First-principles data

formula	case	method	remark	absolute IR intensity A per cell (E-field perpendicular to the surface) [km/mol]
(101)-oriented alpha-cristobalite SiO2 with 4.9 Q3 Si-OH surface sites per nm²	band of the C-C stretch of CH bonded to two C and Hf (mixed with the bend of CH bonded to two C and Hf; the 2nd highest in wavenumber of 3 such; 6 modes per cell) at the reacting site after the step O-H* + Hf(MeCp)2Me(OMe) → O-Hf(MeCp)2Me* + MeOH, 1.6 nm² surface cell	PBEsol	not checked against measurements; the product may have lower forms	4.1
hydroxylated (-111) surface of monoclinic HfO2 with 2.3 terminal OH/nm² and 2.3 bridging OH/nm²	band of the O-H stretch of hydrogen-bonded OH bonded to two Hf (the 3rd highest in wavenumber of 3 such; one mode per cell) at the reacting site after the step O-H* + TaCl5 → O-TaCl4* + HCl, 1.3 nm² surface cell	rev-vdW-DF2	not checked against measurements; the product may have lower forms	23
β-Si3N4(0001) surface terminated with 6.0 NH2 and 6.0 NH per nm²	band of the rock of CH2 bonded to C and Si (mixed with the rock of CH2 bonded to two C; one mode per cell) at the reacting site after the step N-H* + Si(nPr)(OMe)3 → N-Si(nPr)(OMe)2* + MeOH, 1.5 nm² surface cell	r2SCAN+rVV10	not checked against measurements; the product may have lower forms	5.2
otherwise clean Si(001)-2×1	band of the Si-Cl stretch of Cl bonded to Si (one mode per cell) at the reacting site before the step Cl* + H* → HCl(g) (at the two atoms of one dimer (Si-Cl and Si-H)), 2.4 nm² cell	PBEsol	not checked against measurements	21
amorphous InGaZnO4 surface model (OH coverage = 6.9 nm⁻²)	band of the symmetric C-H stretch of CH3 bonded to Si (the lower in wavenumber of 2 such; one mode per cell) at the reacting site after the step O-H* + O-SiMe2(NMe2)* → (O)2SiMe2* + HNMe2 (earlier: SiMe2(NMe2)2 binds at O-H and loses NMe2 as HNMe2), 1.2 nm² surface cell	PBEsol	not checked against measurements; one small patch, and a learned potential made the glass; the product may have lower forms	1.0
bare Ru(0001)	band of the rock of CH3 bonded to C (mixed with the twist of CH2 bonded to C and Zn; wag of CH2 bonded to C and Zn; the 4th highest in wavenumber of 4 such; 2 modes per cell) at the reacting site after the step ZnEt2 → ZnEt* + Et*, 1.0 nm² cell	PBEsol	not checked against measurements; the product may have lower forms	1.4
surface-hydroxylated α-Al2O3(0001) with bridge-bonded OH at an areal density of 15.3 nm⁻²	band of the Al-O stretch of OH bonded to two Al (mixed with the bend of OH bonded to two Al; one mode per cell) at the reacting site before the step O-H* + (O)2MoF4* → (O)3MoF3* + HF (earlier: MoF6 binds at O-H and loses F as HF, then the grafted group loses F as HF to another O-H), 1.4 nm² surface cell	r2SCAN+rVV10	not checked against measurements; less sure, as it couples to atoms that were held	2.0
uncovered (110) face of molybdenum	band of the C-H stretch of CH3 bonded to N (the lower in wavenumber of 2 such; one mode per cell) at the reacting site after the step SiMe3(NMe2) → SiMe3* + NMe2*, 1.1 nm² surface cell	rev-vdW-DF2	not checked against measurements; the product may have lower forms	1.8